The (110) surface of SrLaAuSi3 (Fmmm) was studied in DFT-r2SCAN, where its surface energy equals 0.97 J/m². Within r2SCAN+rVV10, B2 O5 Sr1 Zn1 (C2, No. 5) is found to have a shear modulus of 32 GPa and a Young's modulus of 83 GPa. Within the study of adsorption in HSE06 (starting from r2SCAN's structures), the (001) surface of HfZr4C5 (I4/mmm) (remark: on one of two sides that nearly tie) is found to have an adsorption energy of H by HSE06 of -0.85 eV, an adsorption energy of OH by HSE06 of 0.372 eV and an adsorption energy of H less that of OH by HSE06 of -1.23 eV. Within the study of a defect in HSE06 (with r2SCAN+rVV10's lattice and size correction), a Nb atom occupying a Te lattice site in F10 O2 Te2 Xe1 (P21/c, No. 14) is found to have a defect's acceptor level by HSE06, above the valence-band top of 2.06 eV and a defect's deepest level by HSE06, from the nearer band edge of 2.06 eV.